First-principles data

At the r²SCAN+rVV10 shifted to the HSE06 gap level, Rb₃KTl₂Cl₆ in C2/m, No. 12 shows a photon energy hν at the 1 per micron onset of direct absorption of 5.02 eV, a calculated absorption onset relative to the band gap of 0.11 eV, a photon energy hν at the 10 per micron onset of direct absorption of 5.45 eV, a direct optical absorption coefficient α at λ = 589 nm of 0.00 per μm and a limiting efficiency of a 0.5-micrometre-thick solar cell based on the direct absorption spectrum of 0.0 %. According to r²SCAN, Tb₂Ni₂Sn in Immm, No. 71 has an elastic stiffness constant C44 of 21.3 GPa, an elastic stiffness constant C55 of 42.1 GPa and an elastic stiffness constant C66 of 55.3 GPa. According to r²SCAN, MgZr4Rh in P4/mmm has a σ_abs/V for a small spherical nanoparticle in water at λ = 400–700 nm of 15 μm²/μm³ and a σ_abs/V for a small spherical nanoparticle in water at λ = 700–1350 nm of 4.2 μm²/μm³. According to HSE06, C₆H₄Cl₃CsN₂O₃ in P2₁/m, No. 11 has a calculated smallest valence-to-conduction band separation at the same k-point of 4.45 eV and a calculated SOC-corrected band gap of 4.45 eV. At the r²SCAN level, TiAu2Zn3 in C2/m shows a formation energy per atom of -0.26 eV/atom. According to r²SCAN, Ni7Rh in Fm-3m has an on-site magnetic moment m_Rh of 0.70 μB. According to r²SCAN, Na₃B₆O₁₀Br in Pnma, No. 62 has a ratio of bulk modulus to shear modulus of 1.40, a vl of 5.86 km/s, a transverse sound velocity of 3.54 km/s, a Debye sound velocity vD of 3.92 km/s, a ΘD of 511 K and a glass limit of κ_lat of 1.4 W/m-K. According to r²SCAN, Ta₄GeB₃ in P6₃/mmc, No. 194 has a Vzz(Ge) of -14.4 ×10²¹ V/m², a Ge quadrupolar asymmetry parameter ηQ of 0.00, an absolute value of the nuclear quadrupole coupling constant of germanium of 68.2 MHz and a maximum germanium nuclear quadrupole resonance (NQR) frequency of 11.4 MHz. At the r²SCAN level, MnFe₂GeH in P4/mmm, No. 123 shows a shortest Fe–H bond length of 1.85 Å, a shortest Mn–H bond length of 1.90 Å and a shortest Mn–Ge bond length of 2.62 Å. At the r²SCAN+U level, ZnMoF₆ in R3̄, No. 148 shows a dE_g/dP of -10.0 meV/GPa, a calculated band gap volume deformation potential of 0.23 eV, a calculated aV (lowest direct gap) of 0.44 eV, a volume dependence of the magnetic moment, ∂ln m/∂ln V of 0.00 and a bulk modulus B of 23.4 GPa. According to HSE06, C₂₂H₂₈MgN₂O₁₀ in P1̄, No. 2 has a calculated band gap Eg of 3.59 eV. At the r²SCAN level, Sr₆RhPt in P3̄1c, No. 163 shows a ρ × λ (worst axis) of 48.1 ×10⁻¹⁶ Ω m². At the r²SCAN level, Cu₂Au₅Ga in I4/mmm, No. 139 (remark: metallic, and in good metals electrons carry most of the heat) shows a ratio of bulk modulus to shear modulus of 5.80, a vl of 3.43 km/s, a transverse sound velocity of 1.29 km/s, a Debye sound velocity vD of 1.46 km/s, a ΘD of 173 K and a glass limit of κ_lat of 0.53 W/m-K. According to r²SCAN shifted to the HSE06 gap, CsRb(BH₄)₂ in P3̄m1, No. 164 has a n(0) of 1.54, a high-frequency dielectric constant ε∞ of 2.37, a n at 589 nm of 1.56, a Δn(λ → ∞) of 0.000, a birefringence Δn at 589 nm of 0.000 and a Vd of 50. According to r²SCAN, Nb₉Pt₄Ga in I4/mcm, No. 140 has a reflectance at 450 nm of 58 %, a reflectance at 550 nm of 61 %, a reflectance at 633 nm of 63 % and a reflectance at 650 nm of 64 %. According to r²SCAN, Sc₂NbRu₃ in Cmmm, No. 65 has an elastic stiffness constant C44 of 77.2 GPa, an elastic stiffness constant C55 of 72.1 GPa and an elastic stiffness constant C66 of 119 GPa.